| Compound | Symmetry | Case | Method | Remark | Result |
|---|---|---|---|---|---|
| amorphous In-Ga-O with In:Ga = 3:1 | - | H atom (of a hydroxyl; nearest O at 0.975 and 2.03 Å; its O has In at 2.22 Å (which has 6 O), In at 2.26 Å (6 O), In at 2.60 Å (7 O)) at interstitial H (charge +1; as a hydroxyl; nearest metals In at 2.6 Å, In at 2.7 Å, In at 2.8 Å, Ga at 2.9 Å and In at 3.5 Å) | r2SCAN | such values missed their lab check, which had only other elements; a learned potential made the glass | NQCC C_Q for ²H 0.271 MHz; quadrupolar asymmetry 0.02 |
| amorphous InGaZnO4 | - | O atom (bonded to 2 In and 1 Ga; 3.11 Å from the defect) at an O vacancy (charge 0; the missing O was bonded to 3 In and 1 Zn; nearest metals Zn at 1.6 Å, In at 2.0 Å, In at 2.3 Å, In at 2.5 Å and Zn at 3.0 Å) | r2SCAN | such values missed their lab check; a learned potential made the glass | nuclear quadrupole coupling constant C_Q of ¹⁷O 4.53 MHz; quadrupolar asymmetry 0.51 |
| α-Al2O3 | R-3c, No. 167 | C_O defect, charge -1, spin 1/2, about C2 symmetry, nucleus: O with 4 Al at 1.85 to 1.96 Å, 2.73 Å from the atom with the most spin, mean of 2 alike | r2SCAN on HSE06 geometries | - | ¹⁷O NQCC 2.21 MHz; spin density integrated over the atom's Voronoi cell 0.041 electrons |
| oxygen vacancy near the interface of (0001)-oriented GaN with Al2O3 | - | Al2O3/GaN interface #2 (N-polar, (000-1)), 4.7 Å on the amorphous Al2O3 side, bonded to 3 Al | TASK | one site in one model; the same calculation in HSE06 missed its lab check | thermodynamic charge-state transition energy (+1/0) from the valence band top of GaN 2.62 eV |
| N adatom on free-standing phosphorene | - | - | HSE06 | the same atoms are lower as another defect; such sites, shapes and spins missed their lab check | vertical distance of N above the outermost atomic plane, charge 0 0.67 Å; Bader net charge on nitrogen in charge state 0 -1.98 e; total magnetic moment (spin only) in charge state -1 0.0 Bohr magnetons; minimum N–P distance for defect charge -1 1.60 Å; vertical distance of N above the outermost atomic plane, charge -1 0.88 Å; Bader net charge on nitrogen in charge state -1 -2.08 e |
| gas-phase reaction Nb(OEt)5 → Nb(OH)(OEt)4 + C2H4 | - | - | transition-state theory on ωB97M-V//PBE0-D3(BJ) | not checked against measurements | log10 of the high-pressure-limit unimolecular rate constant k∞ in s⁻¹ at 200 °C -14.9; log10 of the high-pressure-limit unimolecular rate constant k∞ in s⁻¹ at 300 °C -9.9; log10 of the high-pressure-limit unimolecular rate constant k∞ in s⁻¹ at 400 °C -6.3 |
| amorphous HfO2 film surface with an areal OH density of 6.7/nm² | - | reaction O-[C3H9Si]* + Ru(EtCp)2 → O-Ru(EtCp)* + [C3H9Si]EtCp (Ru(EtCp)2 = bis(ethylcyclopentadienyl)ruthenium) at a full inhibitor layer of (dimethylamino)trimethylsilane (bound by SiMe3(NMe2) + H* → SiC3H9* + C2H7N; 2.5 per nm²), less one molecule per cell,, in-plane cell area 1.19 nm², pressure of the gas 10 Pa | transition-state theory on optB88-vdW//r2SCAN+rVV10 | not checked against measurements; a higher saddle may lie on the way; an unconfirmed saddle; one patch of a glass that a learned potential made; with estimated vibrations | lg(r_net / s⁻¹) per site, competing pathways excluded, T = 150 °C -37.3; lg(r_net / s⁻¹) per site, competing pathways excluded, T = 250 °C -30.2; lg(r_net / s⁻¹) per site, competing pathways excluded, T = 350 °C -25.6 |
| bare Mo(110) | - | reaction MoCp2H2 → MoH(C5H5)2* + H* (MoCp2H2 = bis(cyclopentadienyl)dihydridomolybdenum) at a full inhibitor layer of acetylacetone (enol) (bound by Hacac → C5H7O2* + ½ H2; 3.3 per nm²), 1.54 nm² cell, gas at 10 Pa | transition-state theory on optB88-vdW//r2SCAN+rVV10 | not checked against measurements; a structure isn't fully relaxed; from a constrained structure, not a true saddle; the top may be a constrained point on the way into the layer; with estimated vibrations | log k (base 10, k in s⁻¹) for the surface reaction from the adsorbed state at 250 °C -43.2 |
| ZrN | Fm-3m | H trapped at a vacancy of N, H next to 6 Zr, including the vacancy's formation, H taken from H2 gas, removed N referred to the pure element | RPBE on rescaled r2SCAN geometries | not checked against measurements | solution energy without ZPE correction 2.29 eV; ZPE-corrected solution energy (ZPE from r2SCAN) 2.30 eV |
| Si0.5Ge0.5(100)(2×1) with one H at each end of every dimer, after taking up 4.9 × 10¹⁴ HCl/cm² | - | recoil ejection of SiCl3 from the surface, T = 0 K, supercell area 1.22 nm², one trajectory following a 3.918 eV outward normal recoil of the whole SiCl3 species, with its Si atom 1.18 Å deeper than the topmost atom and 1 Si–Ge bond to the surface | r2SCAN molecular dynamics | - | increase in potential energy at t = 22.79 fs 0.55 eV; increase in potential energy at t = 46.99 fs 1.29 eV; increase in potential energy at t = 77.79 fs 2.08 eV; increase in potential energy at t = 121.79 fs 2.87 eV; increase in potential energy at t = 200.99 fs 3.46 eV |
| amorphous In-Ga-Zn-O (In:Ga:Zn = 1:3:6) | - | Zn atom (bonded to 4 O; 2.98 Å from the defect) at an O vacancy holding one H (charge +1; as H on metal; the missing O was bonded to 1 In and 2 Zn; nearest metals Zn at 1.9 Å, In at 2.1 Å, Zn at 2.4 Å, Zn at 3.0 Å and Zn at 3.0 Å) | LAK on r2SCAN geometries | such values missed their lab check; a learned potential made the glass | ⁶⁷Zn quadrupolar coupling constant C_Q -16.8 MHz |
| gas-phase reaction AlH2(SH) → AlH + H2S | - | - | PBE0-D3(BJ) | - | absolute value of the TS imaginary frequency 967 cm⁻¹; length of the Al-H bond being cleaved at the first-order saddle point 1.695 Å; length of the Al-S bond being cleaved at the first-order saddle point 2.470 Å; forming S-H bond length in the transition state 1.711 Å |
| NiAl(110) (clean surface) | - | surface Al atom (bonded to 6 Ni and 3 Al, and to O of the adsorbate; level with the adsorbate-free surface's top heavy atom; one of 2 alike) beside reacted acetic acid (split into C2H3O (on Al and Ni) and OH (on Al and Ni)), coverage 1.08 × 10¹⁴ cm⁻² | RPBE ΔSCF on r2SCAN+rVV10 geometries | its lab check passed, but had no case like this; its calibration, in a metal, may not carry over; other products may be lower | Al 2p3/2 binding energy (referenced to the Fermi level, calibrated to one measured line) 72.88 eV |
| cluster of 2 Rh atoms on freestanding single-layer MoS2 with one S vacancy per 16 top-layer S sites | - | lowest-energy structure lying parallel to the surface | r2SCAN+rVV10 | - | minimum intra-cluster Rh-Rh bond length 2.35 Å; shortest adsorbate–S(surface) distance 2.34 Å; total Bader charge of the cluster 0.09 e; Σm_Hirshfeld over the cluster atoms (spin only) 1.5 Bohr magnetons; cluster–substrate binding energy excluding the relaxation of the detached cluster (positive = bound) 5.88 eV |
| bare Ru(0001) slab | - | reaction [C4H7O]* + Ru(PhEt)(Et-chd) → [C4H7O]Ru(PhEt)* + Et-chd (Ru(PhEt)(Et-chd) = (1-ethyl-1,4-cyclohexadiene)(ethylbenzene)ruthenium) at a full inhibitor layer of butanal (bound by butanal → C4H7O* + ½ H2; 3.8 per nm²), in-plane cell area 1.57 nm², pressure of the gas 10 Pa | transition-state theory on optB88-vdW//r2SCAN+rVV10 | not checked against measurements; from a constrained structure, not a true saddle; with estimated vibrations | lg(r_net / s⁻¹) per site, competing pathways excluded, T = 150 °C -13.8; lg(r_net / s⁻¹) per site, competing pathways excluded, T = 250 °C -11.2; lg(r_net / s⁻¹) per site, competing pathways excluded, T = 350 °C -9.4 |
| the gas-phase dissociation VO2F → VO2 + F | - | - | r2SCAN-D4//ωB97X-D3(BJ) | not checked against measurements | 0 K bond dissociation energy 5.87 eV |
| substitutional Cu at the Co site 3.8 Å below the Si-terminated CoSi2(111) surface | - | - | rev-vdW-DF2 | this method missed its lab check on pure metals; the thin clean slab is slightly more stable with its upper planes slid | substitution energy of Cu for Co relative to solid Cu and ferromagnetic bulk Co 1.39 eV |
| CoSi | P213 | free-standing 0.59 nm diameter [111] nanowire, 20 atoms per repeat, as Co10Si10 | r2SCAN | magnetic here, unlike the bulk, perhaps spuriously | average change in bond distances from the unrelaxed bulk cut to the optimized geometry -0.7 %; maximum transverse internuclear separation d_max in the wire 4.5 Å |
| gas-phase abstraction Ta((CH3)3CN)(N(CH3)2)3 + H → Ta(CH3C(CH2)(CH3)N)(N(CH3)2)3 + H2 | - | - | ωB97M-V//ωB97X-D3(BJ) | this method missed its lab check on activation energies | activation enthalpy at 298 K relative to the separated reactants on the doublet surface 41.2 kJ mol⁻¹ |
| clean RuAl(110) surface after uptake of 4.0 Cl atoms/nm² | - | reaction HCl(g) → Cl(surface) + 1/2 H2(g), 1.00 nm² supercell | rev-vdW-DF2//r2SCAN+rVV10 | r2SCAN+rVV10 missed its lab check; r2SCAN+rVV10's magnetism here may be an artefact | coverage-averaged reaction energy, 0 → this coverage -1.41 eV |
| perovskite BaTiO3:Al,F (1 Al_Ti + 1 F_O per 8 f.u.) | - | lowest-energy configuration found, zero stress, space group Cm, pseudocubic axes with a ≤ b ≤ c | PBEsol on r2SCAN+rVV10 geometries | not checked against measurements | mean Z*aa(F) -1.52 e; mean F BEC along b -1.52 e; average Born effective charge of F along the c axis -1.93 e |
| bare Si(100) slab with p(2×2) dimer buckling | - | Br atom (bonded to Si of the surface) of reacted SiBr4 (split into Br3Si (on Si) and Br (on Si)), coverage 0.85 × 10¹⁴ cm⁻² | r2SCAN+rVV10 | other products may be lower | adsorbate–substrate bond distance d(Br–Si) 2.24 Å; z coordinate relative to the highest non-hydrogen atom of the slab without adsorbate 1.8 Å |
| the gas-phase dissociation IrOBr4 → IrOBr3 + Br | - | - | r2SCAN-D4//ωB97X-D3(BJ) | not checked against measurements | 0 K bond dissociation energy 1.26 eV |
| MoOI_ads → MoI_ads + O_ads on silicon-terminated tetragonal MoSi2(112) | - | - | harmonic transition-state theory on RPBE//rev-vdW-DF2 | - | log10 kf(200 °C) in s⁻¹ 1.6; log10 kf(300 °C) in s⁻¹ 3.5; log10 kf(400 °C) in s⁻¹ 4.9; log10(k_rev/s⁻¹) at 300 °C, per site at unit coverages 3.5 |